DFT results

At the DFT (PBEsol) level, Sc2AlN3 [P-3m1] (+1.6% uniaxial strain along [0001], other dimensions held) (remark: without LO-TO splitting) shows a highest zone-center phonon frequency of 686 cm-1. According to r2SCAN+D3(BJ), SrCdF4 [P4/mmm] has a hole mass (harmonic mean over directions) of 2.035 m_e.